Calculated properties

- amorphous mixed oxide of indium, gallium and zinc in the atomic proportions 2:3:1, O atom (bonded to 3 In and 1 Zn; 3.89 Å from the defect) at interstitial H (charge +1; as a hydroxyl; nearest metals Ga at 2.6 Å, In at 2.6 Å, Ga at 2.7 Å, In at 2.8 Å and In at 3.0 Å): HSE06 on r2SCAN geometries (remark: such values missed their lab check; a learned potential made the glass) quadrupole coupling C_Q of ¹⁷O 1.96 MHz
- bare Si(100), with buckled dimers (p(2×2)), band of the antisymmetric deformation of CH3 bonded to N (mixed with the antisymmetric deformation of CH3 bonded to C; scissor of CH2 bonded to C and N; 10 modes per cell) at the reacting site after the step Hf(NEtMe)4 → Hf(NEtMe)3* + NEtMe*, 1.2 nm² cell: PBEsol (remark: not checked against measurements; the product may have lower forms; rough, from few k-points) infrared intensity (per cell, summed over both in-plane directions) 230 km/mol
- unsupported (100) nanosheet comprising 6 cationic layers of antipolar Pbca-ZrO2, indexed with a = 10.1 Å, b = 5.3 Å, c = 5.1 Å, coverage of 1 NH3 per 27 Å² on each surface: HSE06 on r2SCAN+rVV10 geometries (remark: this method missed its lab check; sensitive to the arrangement of H; the k-mesh can miss a band edge) ionisation energy (from the bulk band edge, mean of both faces) 6.50 eV
- Ni2Si (dinickel silicide) in No. 62, Pt replacing Ni, Ni (4c), 1NN: Si, 2.29 Å: PBEsol (remark: not checked against measurements) formation energy relative to that of Pt's most stable site (extreme Ni-rich limit, where a native defect costs no energy) 0.07 eV, formation energy relative to that of Pt's most stable site (extreme Si-rich limit, where a native defect costs no energy) 0.07 eV, formation energy relative to that of Pt's most stable site (chemical potentials midway between their two extremes) 0.07 eV